With HSE06 on r²SCAN geometries, we obtain for an O atom (bonded to 2 In and 1 Ga; 3.48 Å from the defect) at an O vacancy holding one H (charge -1; as H on metal; the missing O was bonded to 2 Ga and 1 Zn; nearest metals In at 2.0 Å, In at 2.1 Å, In at 2.4 Å, Ga at 2.8 Å and Ga at 3.5 Å) in amorphous InGaZnO4 (remark: such values missed their lab check; a learned potential made the glass; it may ionize in a larger cell; metals trap two of the electrons, and in HSE06 such forms are almost never as stable as charge +1) a quadrupole coupling C_Q of ¹⁷O of 5.27 MHz.